First-principles data

adsorbate-free Ru(0001), surface Ru atom (bonded to 9 Ru, and to C and W of the adsorbate; level with the adsorbate-free surface's top heavy atom) beside intact adsorbed W(CO)6, areal coverage of 0.99 per square nanometer | r2SCAN+rVV10 (remark: at best metastable, as a reacted form is lower) | Ru-Ru bond length (min): 2.59 Å | longest Ru-Ru bond distance: 2.78 Å | Ru–C bond length to the adsorbate: 1.99 Å | Ru–W bond length to the adsorbate: 2.71 Å